crystal, space group, system, theory, remark, result
gaseous Nb(NEt2)2, -, name: bis(diethylamido)niobium, binary-encounter-Bethe (BEB) theory on G0W0 levels//ωB97X-D3(BJ), not checked against measurements, total cross section for ionization by electron impact at 50 eV 35.6 Å²; total cross section for ionization by electron impact at 70 eV 36.9 Å²; total cross section for ionization by electron impact at 100 eV 35.4 Å²; total cross section for ionization by electron impact at 200 eV 27.6 Å²; total cross section for ionization by electron impact at 500 eV 16.0 Å²; total cross section for ionization by electron impact at 1000 eV 9.65 Å²
amorphous indium-gallium oxide (1:1 In:Ga), -, "In atom (with a share of the trapped electrons; neighbours O at 2.08, 2.10, 2.12 and 2.19 Å; nearest metal In at 3.00 Å; 1.97 Å from the defect) at an O vacancy (charge 0; the missing O was bonded to 3 In and 1 Ga; nearest metals In at 1.6 Å, In at 2.0 Å, Ga at 2.4 Å, In at 2.4 Å and In at 3.7 Å)", LAK ΔSCF on r2SCAN geometries, not checked against measurements; a learned potential made the glass, In 3d binding energy relative to the average for indium in the defect-free film -0.12 eV
(210)-oriented titanium monocarbide surface, "Fm-3m, no. 225", "15.5 Å thick slab, relaxed (1×1) surface cell, cleaved between planes 0.97 Å apart, both surfaces terminated by Ti and C, C atom 0.94 Å below the topmost atom", DFT (r2SCAN), may depend on the slab's thickness, z − z_bulk (z along the outward surface normal) -0.01 Å; magnitude of the lateral shift from the unrelaxed bulk position 0.05 Å; net Bader charge -1.67 e; nearest C–Ti separation 1.948 Å
ordered Hf0.5Zr0.5O2, "Pc, no. 7", "tantalum atom occupying a hafnium lattice site, polar orthorhombic phase, Hf and Zr in alternate (001) planes, charge -1, spin 1, about C1 symmetry, nucleus: Ta with 7 O at 2.11 to 2.30 Å, part of the defect and with the most spin", DD-PBE0 on HSE06 geometries, "transition-metal guests' couplings missed their lab check; much of the isotropic part may be the PAW potential's error; the PAW potential made test molecules' isotropic parts too large; the orbital term is left out, and may be large; the isotropic part lacks core polarization", A_iso(¹⁸¹Ta) -485 MHz
amorphous indium-gallium oxide (1:5 In:Ga), -, "O atom (bonded to 3 Ga; to 4 Ga without the defect; 3.33 Å from the defect) at interstitial H (charge +1; as a hydroxyl; nearest metals Ga at 2.5 Å, Ga at 2.6 Å, In at 2.7 Å, Ga at 3.2 Å and Ga at 3.4 Å)", DFT (r2SCAN), such values missed their lab check; a learned potential made the glass; includes a lasting rearrangement of the glass, ¹⁷O quadrupolar coupling constant C_Q 3.55 MHz; EFG asymmetry parameter η 0.45
amorphous indium-zinc oxide (2:1 In:Zn), -, "In atom (bonded to 6 O; 3.76 Å from the defect) at an O vacancy (charge 0; the missing O was bonded to 3 In; nearest metals In at 1.7 Å, In at 2.3 Å, In at 2.5 Å, In at 3.0 Å and In at 3.2 Å)", DFT (r2SCAN), "such values missed their lab check, which had only other elements; a learned potential made the glass; the structure isn't a minimum in HSE06", ¹¹⁵In quadrupolar coupling constant C_Q 140 MHz; EFG asymmetry parameter η 0.27
amorphous In-Ga-Zn oxide (In:Ga:Zn = 1:2:1), -, "Zn atom (with a share of the trapped electrons; neighbours O at 2.06 and 2.06 Å; nearest metal Ga at 2.95 Å; 4.62 Å from the defect) at an O vacancy holding one H (charge -1; as H on metal; the missing O was bonded to 2 In, 1 Ga and 1 Zn; nearest metals Zn at 1.9 Å, In at 2.3 Å, In at 2.3 Å, Ga at 2.5 Å and In at 3.4 Å)", LAK on r2SCAN geometries, "such values missed their lab check; a learned potential made the glass; it may ionize in a larger cell; metals trap two of the electrons, and in HSE06 such forms are almost never as stable as charge +1", nuclear quadrupole coupling constant C_Q of ⁶⁷Zn 29.6 MHz; EFG asymmetry parameter η 0.26
gaseous CrO2F, -, name: fluorodioxochromium, G0W0@ωB97X-D3(BJ)//ωB97X-D3(BJ), not checked against measurements, "vertical ionization energy from occupied level 7 (counted from the HOMO, degenerate levels as one) 14.9 eV; vertical ionization energy from occupied level 8 (counted from the HOMO, degenerate levels as one) 14.9 eV; vertical ionization energy from occupied level 9 (counted from the HOMO, degenerate levels as one) 15.4 eV; vertical ionization energy from occupied level 10 (counted from the HOMO, degenerate levels as one) 15.6 eV; vertical ionization energy from occupied level 11 (counted from the HOMO, degenerate levels as one) 15.7 eV; vertical ionization energy from occupied level 12 (counted from the HOMO, degenerate levels as one) 16.3 eV"
amorphous indium-zinc oxide (1:5 In:Zn), -, "O atom (bonded to 2 In and 2 Zn; 3.33 Å from the defect) at interstitial H (charge +1; as a hydroxyl; nearest metals Zn at 2.4 Å, Zn at 2.6 Å, Zn at 2.6 Å, Zn at 2.8 Å and Zn at 2.9 Å)", DFT (r2SCAN), such values missed their lab check; a learned potential made the glass; includes a lasting rearrangement of the glass, ¹⁷O quadrupolar coupling constant C_Q -1.90 MHz; EFG asymmetry parameter η 0.47
amorphous In-Ga-Zn oxide (In:Ga:Zn = 1:1:4), -, "O atom (bonded to 1 Ga and 2 Zn; 3.86 Å from the defect) at an O vacancy (charge 0; the missing O was bonded to 3 Zn; nearest metals Zn at 1.6 Å, Zn at 1.7 Å, Zn at 2.1 Å, Zn at 3.0 Å and Zn at 3.0 Å)", DFT (r2SCAN), not checked against measurements; a learned potential made the glass; with the core hole its sign may differ, "initial-state ΔBE(O 1s) vs. the O mean in the defect-free film -0.31 eV; ΔEB(O 1s, initial state) with respect to the same site in the defect-free cell -0.03 eV"
amorphous indium-gallium oxide (1:2 In:Ga), -, "Ga atom (neighbours O at 1.85, 1.93, 1.97 and 1.98 Å; nearest metal Ga at 2.68 Å; 2.09 Å from the defect) at an O vacancy holding one H (charge 0; as H on metal; the missing O was bonded to 4 Ga; nearest metals Ga at 1.7 Å, Ga at 2.0 Å, Ga at 2.1 Å, Ga at 2.1 Å and Ga at 3.3 Å)", HSE06 on r2SCAN geometries, not checked against measurements; a learned potential made the glass; this method's Ga and In couplings were 30 to 70% too small in two measured radicals; the isotropic part lacks core polarization; this form is never the stable one in HSE06, isotropic component of the ⁶⁹Ga hyperfine coupling tensor 807 MHz; ⁶⁹Ga hyperfine tensor principal component with the smallest absolute value 760 MHz; ⁶⁹Ga hyperfine principal value (intermediate in magnitude) 763 MHz; largest-magnitude principal value of the ⁶⁹Ga hyperfine tensor 897 MHz
amorphous gallium-zinc oxide (1:1 Ga:Zn), -, "O atom (bonded to 4 Zn; 2.55 Å from the defect) at an O vacancy holding one H (charge -1; as H on metal; the missing O was bonded to 2 Ga and 2 Zn; nearest metals Ga at 1.1 Å, Ga at 1.7 Å, Zn at 2.3 Å, Zn at 2.4 Å and Zn at 3.5 Å)", DFT (r2SCAN), "not checked against measurements; a learned potential made the glass; metals trap two of the electrons; without the cell's charged background, about 0.2 eV higher per unit of positive charge; with the core hole its sign may differ", "initial-state ΔBE(O 1s) vs. the O mean in the defect-free film -0.30 eV; ΔEB(O 1s, initial state) with respect to the same site in the defect-free cell -0.05 eV"
dissociation of adsorbed SiH2I2 into SiH2I* and I* on Si-terminated NbSi2(10-12) bearing 3.9 N(CH3)2 per nm², -, slab cell with a surface area of 1.53 nm², harmonic transition-state theory on optB88-vdW//rev-vdW-DF2, "the same calculation in rev-vdW-DF2 missed its lab check on clean surfaces' barriers; an adsorbed state may be short-lived; it may split as it lands; the layer rearranges into a higher form than its reference, and a lower one may exist; only an estimate, as no saddle converged", decadic logarithm of the forward rate coefficient in s⁻¹ at 200 °C 3.6; decadic logarithm of the forward rate coefficient in s⁻¹ at 300 °C 5.1; decadic logarithm of the forward rate coefficient in s⁻¹ at 400 °C 6.2
"Ge(100)-(2×1), with one OH and one H on each dimer, and every OH on the same side of the row, after replacing 2.3 OH per nm² by Cl", -, "reaction OH(surface) + HCl(g) → Cl(surface) + H2O(g), 1.28 nm² cell", RPA@PBEsol//r2SCAN+rVV10, r2SCAN+rVV10 missed its lab check on metals, mean reaction energy between zero coverage and this coverage -0.60 eV
CH3CH2CH(ads) → CH3CH2C(ads) + H(ads) on Ti5Si3(0001) with mixed Si/Ti termination, -, -, harmonic transition-state theory on optB88-vdW//rev-vdW-DF2, the same calculation in rev-vdW-DF2 missed its lab check on barriers; the program warned about an electronic state, decadic logarithm of the forward rate coefficient in s⁻¹ at 200 °C 8.6; decadic logarithm of the forward rate coefficient in s⁻¹ at 300 °C 9.4; decadic logarithm of the forward rate coefficient in s⁻¹ at 400 °C 9.9; log10 of the reverse reaction rate per site in s⁻¹ at unit coverages and 300 °C -0.7
hafnium monocarbide, "Fm-3m, no. 225", "vacancy-assisted calcium migration, Hf sublattice, paired with V_Hf, rich limits at the elemental references or the onset of spontaneous vacancy formation, other compounds not considered", DFT (r2SCAN), this method missed its lab check; an upper bound; a lower path may be missing; diffusion in real samples may be far faster, "activation energy of diffusion with equilibrium vacancies, Hf-rich 11.89 eV; activation energy of diffusion with equilibrium vacancies, C-rich 10.45 eV"